[r2SCAN] cubic silicon (space group No. 227), N interstitial at the 30° Shockley partial dislocation, Burgers vector 1/6⟨112⟩, line along ⟨110⟩, glide plane (111), core structure: glide set, with its core atoms paired along the line, one defect per 15.4 Å of line (remark: not checked against measurements): +1/0 charge-state transition energy at the dislocation core, referenced to the bulk valence band edge = 0.28 eV, 0/-1 charge-state transition energy at the dislocation core, referenced to the bulk valence band edge = 0.48 eV, charge transition level ε(+1/0) in the bulk, relative to the VBM = 0.24 eV, charge transition level ε(0/-1) in the bulk, relative to the VBM = 0.57 eV
[r2SCAN+rVV10] ordinary-density a-SiO₂ constructed with a bond-switching algorithm, one CO2 molecule, at the saddle point of the hop through one cell's limiting aperture, a ring window of 7 Si and 7 O atoms, centered 2.04 Å from the closest atom of the undeformed glass, nearest contact C–O 2.38 Å (remark: the glass is a bond-switching model): highest harmonic normal-mode frequency of the gas species with the glass network fixed = 2410 cm^-1, harmonic vibrational frequency of the guest's 2nd highest mode with the glass atoms frozen = 1350 cm^-1, rigid-host harmonic frequency ω of guest mode 3 (in descending order of frequency) = 640 cm^-1, harmonic vibrational frequency of the guest's 4th highest mode with the glass atoms frozen = 610 cm^-1, harmonic vibrational frequency of the guest's 5th highest mode with the glass atoms frozen = 270 cm^-1, harmonic vibrational frequency of the guest's 6th highest mode with the glass atoms frozen = 260 cm^-1
[RPBE] near-interface N dangling bond back-bonded to two Ga and one Al for Si₃N₄ on polar Al₀.₂₅Ga₀.₇₅N faces, 0.8 Å into the Al0.25Ga0.75N from interface 2, the N face, (000-1), of Al0.25Ga0.75N against Si3N4, total charge 0, reaction: N• + H2 → N-H + H (remark: one path at one site in one model; the released atom ends up bonded, not free; more than one step, with one saddle converged; not checked against measurements): transition-state energy relative to the isolated neutral dangling bond and gas-phase H₂ = 0.78 eV
[ωB97M-V//r2SCAN+rVV10] HfF₄ (100) with one HfF₄ unit added, reaction Hf* + 4 F* + 3 HBr(g) → HfFBr3(g) + 3 HF(g) at the added Hf atom (originally bonded to 6 F), 1.52 nm² supercell (remark: r2SCAN+rVV10 missed its lab check on which materials etch): overall energy of reaction per atom etched = 2.73 eV
[transition-state theory on optB88-vdW//r2SCAN+rVV10] amorphous Si₃N₄ surface with 4.3 NH₂ nm⁻² and 4.3 NH nm⁻², reaction NH2* + AcOH → OAc* + NH3 (AcOH = acetic acid), 1.16 nm² periodic slab, gas held at 10 Pa (remark: r2SCAN+rVV10 missed its lab check on sticking probabilities; an unconfirmed saddle; its edge-sharing tetrahedra may be unusually reactive; one patch of a glass that a learned potential made; the slab has a lower form; with estimated vibrations): activation energy of the reaction from the adsorbed state, from the local Arrhenius slope at 250 °C = 0.82 eV, common logarithm of the forward reaction rate coefficient (per second, from the adsorbed state) at 250 °C = 5.4, base-10 logarithm of the reverse rate coefficient in s⁻¹ at 250 °C = 4.5, log10 of the reaction probability at 250 °C = -3.4
[r2SCAN] cubic aluminum (space group No. 225), cleavage fracture on a (111) plane decorated with Ca_Al substitutional defects, 1 Ca per 4 primitive in-plane unit cells (planar density 3.63 × 10¹⁴ cm⁻²), electrically neutral cell, fracture plane between layers initially 2.30 Å apart (remark: this method missed its lab check): change in relaxed cleavage energy per calcium atom (energy of segregation from the crystal to the cleaved surface, negative means embrittlement) = -1.27 eV, relative change in relaxed W_sep vs. the pure crystal = -39.1 %
[B2GP-PLYP-D3(BJ)//ωB97X-D3(BJ)] reaction Rh(PH₃)(g) + e⁻ → Rh⁻(g) + PH₃(g) (remark: not checked against measurements; an atom's spin-orbit lowering may be too small): 0 K thermochemical threshold energy = 1.04 eV
[scalar-relativistic r2SCAN] an isolated pair of neutral Be and Ar atoms, lowest electronic state found, spin-unrestricted: ⟨S**2⟩ at r = 1.3 Å = 0.00, ⟨S**2⟩ at r = 1.4 Å = 0.00, ⟨S**2⟩ at r = 1.5 Å = 0.00, ⟨S**2⟩ at r = 1.6 Å = 0.00, ⟨S**2⟩ at r = 1.8 Å = 0.00, ⟨S**2⟩ at r = 2 Å = 0.00
[PBEsol ΔSCF on r2SCAN+rVV10 geometries] bare α-Al2O3(0001), F atom (bonded to Al of the surface; F-surface Al 1.64 Å) of reacted MoF6 (split into F4Mo (on Al and O) and 2 × F (on Al)), coverage 0.73 per nm² (remark: not checked against measurements; other products may be lower): ΔBE(F 1s) vs. F bonded to Mo in MoF₆(g) = -3.63 eV
[PBE0-D3(BJ)//ωB97X-D3(BJ)] electron-impact production of I⁺ from gaseous AuI with neutral Au and 2 free electrons in the final state (remark: not checked against measurements; includes a large, rough spin-orbit shift): 0 K thermochemical threshold energy = 12.70 eV
[r2SCAN ΔSCF on r2SCAN+rVV10 geometries] bare Ge(100) in the p(2×2) buckled-dimer reconstruction, C atom (bonded to 3 H and C; one of 2 alike) of intact adsorbed acetylacetone (enol), 0.78 nm⁻² coverage (remark: not checked against measurements): E_B(C 1s) − E_B(C 1s of C bonded to 3 H and C in gaseous Hacac, 1.50 Å from its heavy neighbor) = -1.38 eV, initial-state part of the C 1s shift (relative to C bonded to 3 H and C in gaseous Hacac, 1.50 Å from its heavy neighbour) = 0.16 eV, final-state (screening) part of the C 1s shift (relative to C bonded to 3 H and C in gaseous Hacac, 1.50 Å from its heavy neighbour) = -1.54 eV
[a collision-limit estimate on ωB97M(2)//PBE0-D3(BJ) with Lindemann falloff] gas-phase reaction SiCl3OC(CH3)(CHC(CH3)(O)) → SiCl3OC(CH3)(CHCO) + CH3 (remark: not checked against measurements): log10(k_max / s⁻¹) at 300 °C in 100 Pa N₂, with k_max an upper bound on the rate constant = -14.7
[RPBE//rev-vdW-DF2] the reaction Al(CH3CH(CH2)CH3)2* + TaF5* → Al(CH3CH(CH2)CH3)2F* + TaF4* on Al-terminated Al3Ta(110): energy barrier measured from the isolated adsorbed reactants = 0.05 eV
[PBEsol ΔSCF on r2SCAN+rVV10 geometries] hydroxylated m-HfO₂(1̄11) slab with 2.3 singly coordinated and 2.3 bridge-bonded OH groups per nm² of surface, F atom (bonded to Si; one of 2 alike) of intact adsorbed SiF4, 0.76 nm⁻² coverage (remark: not checked against measurements): ΔBE(F 1s) vs. F bonded to Si in SiF₄(g) = -4.01 eV
[HSE06] ZnInGaO₄ (space group R3m), erbium incorporated on the indium sublattice (remark: this charge state isn't settled): Er–O nearest-neighbour bond length for charge 0 = 2.24 angstrom, displacement of Er from the lattice site in charge state 0 = 0.15 angstrom
[vdW-DF2] C2F6 adsorbed on bare Cu(111), coverage 1.14 per nm², intact (remark: the same calculation in r2SCAN+rVV10 missed its lab check): energy of adsorption, negative when adsorption is favorable = -0.20 eV